DFT results

Compound  Symmetry  System  Functional  Remark  Result
columbium (Nb)  Im-3m  substitutional V (Nb site) at the 1/2⟨111⟩ dislocation of edge character, slip vector 1/2⟨111⟩ on (110), line sense along ⟨112⟩, one defect per 8.0 Å of dislocation length  DFT (PBEsol)  -  V nearest-neighbour distance at the dislocation core 2.44 angstrom; Loewdin partial charge of the vanadium atom at the dislocation core 0.33 e; distance of the lowest-energy site from the dislocation core centre 0.8 angstrom; excess Voronoi cell volume at its preferred segregation site in the solute-free core -3.1 %
MgZn7Se8  F-43m  Sc on Mg's site, an ordered alloy  DD-RSH-CAM  less sure for a partly filled d or f shell; this method missed its lab check  charge-state transition level (0/+) referenced to the VBM 3.03 eV; charge-state transition level (0/+) under the CBM 0.17 eV
first transition state in the aqueous cleavage of the Si-O bond of Si(OH)3-OGe(OH)3 (a cluster model of SiGe's oxide) by HF2⁻ with NH4⁺  -  3 further explicit waters, etchant at 1 mol/L, its parts already together, associative path; at this point: Si-F forms  ωB97M-V/SMD//B3LYP-D4  -  Si–O(leaving group) Wiberg bond index 0.74; IAO charge on the central Si atom 1.92 e; q_IAO(leaving O) -0.98 e; Wiberg index for the partially formed Si-F bond 0.20
fragmentation of adsorbed C2H5 into CH3 and CH2 adspecies on Al-terminated NiAl(100)  -  -  RPBE//rev-vdW-DF2  -  reaction barrier measured from the adsorbed reactant 1.86 eV